crystal	symmetry	system	method	remark	result
elemental rhodium (Rh)	-	-	r²SCAN + spin-orbit coupling	not checked against measurements	product of bulk resistivity and electron mean free path, ρ₀λ, for constant mean free path 3.31 ×10⁻¹⁶ Ω m²
otherwise hydrogen-terminated Si(001) 2x1 surface	-	reaction AsH3(g) → AsH2* + H* (dissociative adsorption) at neighbouring atoms of two dimers in one row (bare Si and bare Si), surface supercell of 2.36 nm²	ωB97M-V//r²SCAN+rVV10	not checked against measurements	precursor-state adsorption energy before reaction (negative = bound) -0.96 eV; energy change on going from the separated reactants to the product -3.07 eV
a-HfO₂ with a surface OH coverage of 6.7 per nm²	-	reaction MoOF4 → MoOF3* + F*, supercell area of 1.19 nm²	optB88-vdW//r²SCAN+rVV10	not checked against measurements; one patch of a glass that a learned potential made; other bonds change too	reaction energy from the separated reactants to the adsorbed products -2.07 eV
S substituting for Al at the Al₃Sc(111)/Ti-terminated TiN(111) coincidence interface	-	A = 0.87 nm² per solute, coincidence lattice of 1:4 surface meshes, azimuthal rotation 0°, TiN strained by -3.4% and -3.4%	PBEsol	the same calculation in r2SCAN missed its lab check; an idealized interface, with no sites tried inside the TiN; the conductor would break within itself first	free-surface minus interface segregation energy per solute atom (Rice-Wang, negative = embrittling), with the solute on the TiN fracture surface -1.88 eV
[MoOF₄(OH)]⁻ + HF = [MoOF₅]⁻ + H₂O (aqueous)	-	-	DLPNO-CCSD(T)/CBS//B3LYP-D4 plus ωB97M-V/SMD solvation with no outer waters	not checked against measurements, and ωB97M-V/SMD's mean absolute error on binding constants is 8.1 log units	log K value for the reaction at 25 °C 1.9
gaseous YH(OEt)2	-	name: diethoxohydridoyttrium	r²SCAN-D4//ωB97X-D3(BJ)	not checked against measurements	vertical IP 8.14 eV; adiabatic IP 8.00 eV; vertical electron affinity (VEA) 0.48 eV; EA_ad 0.68 eV; vertical detachment energy of the anion 0.78 eV
unmodified tungsten (110)	-	ordered monolayer of the phosphonic acid C6H6F9O3P (R-PO(OH)2 → RPO3H* + ½ H2, R = 1H,1H,2H,2H-perfluorohexyl), 2.83 × 10¹⁴ molecules/cm², 1 per cell	optB88-vdW on rev-vdW-DF2 geometries	not checked against measurements	ΔE_rxn per molecule (vs uncoated surface + gas, negative if favourable) -3.17 eV
bulk solid phase of ScF₃	Pm-3m	etch reaction ScF3(s) + 2 HCOOH(g) → ScF(HCOO)2(g) + 2 HF(g)	rev-vdW-DF2//r²SCAN+rVV10	only r2SCAN+rVV10 has a lab check's verdict	energy of the overall reaction per atom removed 2.94 eV
vapor-phase ligand metathesis of Ni(CH₂CHCH₂)₂ with AlCl₃ giving Ni(CH₂CHCH₂)Cl and Al(CH₂CHCH₂)Cl₂	-	-	r²SCAN-D4//ωB97X-D3(BJ)	not checked against measurements	enthalpy change from reactants to products at 298 K 123.8 kJ/mol
oxygen vacancy in low-density amorphous InGaZnO₄ (5.53 g/cm³)	-	number of atoms: 168, sample index: 3	HISS	a learned potential made the glass; not checked against measurements	thermodynamic (+2/0) level measured downwards from the conduction band minimum, with the site optimized separately for each charge state 0.22 eV
Hf₅ZnSb₃ (hafnium zinc antimonide)	P6₃/mcm, #193	at the r2SCAN equilibrium geometry	LAK + Boltzmann transport with a constant mean free path	the same calculation in r2SCAN missed its lab check	ordinary RH (B ∥ a, B → 0, 295 K) 6.07 ×10⁻¹⁰ m³/C; 295 K low-field ordinary Hall coefficient (B along c, electrons negative, holes positive) -11.6 ×10⁻¹⁰ m³/C; directionally averaged low-field Hall coefficient R0 at T = 295 K 0.165 ×10⁻¹⁰ m³/C
gas-phase dissociative electron attachment e⁻ + ZrCpBr2 → ZrCpBr⁻ + Br	-	-	r²SCAN-D4//ωB97X-D3(BJ)	not checked against measurements; a ground state's spin is unsure	minimum energy thermochemically required for the reaction at 0 K 3.51 eV
tetragonal P4mm BaTiO₃(001) slab between two Ir-terminated IrAl(001) contacts held at the same potential	-	abrupt interfaces, CsCl-type IrAl strained to match a single-domain, TiO₂-terminated film of 17 cation planes	LDA on r²SCAN+rVV10 geometries	the same calculation in HSE06 missed its lab check; the electrode is strained by up to 6.2%; carriers spilled into the film in r2SCAN+rVV10, so barriers and fields reflect a pinned band edge, not the interface	conduction-band offset from the electrode Fermi level (P away from the interface) 0.16 eV; electron SBH at the interface on the head side of the polarization vector -0.27 eV; EF − EV at the interface that the polarisation points away from 1.61 eV; hole injection barrier at the electrode to which the polarization points 2.03 eV
CHC* on Ni/Si-terminated NiSi(111)	-	A = 1.16 nm²	RPBE//rev-vdW-DF2	not checked against measurements; the surface itself rearranges; lies above a mixture of thinner and denser layers in rev-vdW-DF2	average formation energy per adsorbate with respect to CH₄ and H₂ gases, 7.8 adsorbates/nm² 4.14 eV
gaseous InCl3(PH3)⁺	-	doublet, in loosely held pieces, cation of: trichloro(phosphine)indium	ωB97X-D3(BJ)	DFT may falsely share the charge between the ion's pieces	Hirshfeld charge q(In) 0.75 e; lowest Cl Hirshfeld atomic charge -0.15 e; most positive Hirshfeld charge on a single Cl atom -0.07 e; integrated spin density on the In atom (Hirshfeld partitioning) 0.01; lowest integrated spin density on a single Cl atom (Hirshfeld partitioning) 0.00; maximum Hirshfeld net spin (α − β) at any one chlorine centre 0.26
two-atom system of uncharged Si and Sc in free space	-	b = 0 trajectory on the lowest electronic state found, as a function of relative translational energy	scalar-relativistic MP2	not checked against measurements	closest-approach distance at 1 eV 1.787 Å; closest-approach distance at 3 eV 1.670 Å; closest-approach distance at 10 eV 1.444 Å; closest-approach distance at 30 eV 1.202 Å; closest-approach distance at 100 eV 0.938 Å; closest-approach distance at 300 eV 0.668 Å